At the PBEsol level, the (111) surface of antifluorite Li2S in Fm-3m (13.1 Å film) shows a ⟨d_NN⟩ of 2.445 Å.
According to PBE+D3(BJ), a sheet of alpha-TiCl3 in R-3 (2 layers) has a ⟨d_NN⟩ of 2.413 Å, a distance between the outermost atomic planes of 8.734 Å and a mean interlayer spacing ⟨d⟩ of 5.906 Å.
At the PBEsol level, the (110) facet of half-Heusler YAuPb (9.5 Å thick layer) shows a ⟨d_NN⟩ of 2.867 Å, a film thickness t from the outermost nuclear positions of 7.738 Å and a minimum distance between any two atoms of 2.788 Å.
According to LDA, the (100) facet of Ge₃Si₂C in Imm2 (3.6 Å thick layer) has a ⟨d_NN⟩ of 1.986 Å, a film thickness t from the outermost nuclear positions of 2.876 Å and a minimum distance between any two atoms of 1.798 Å.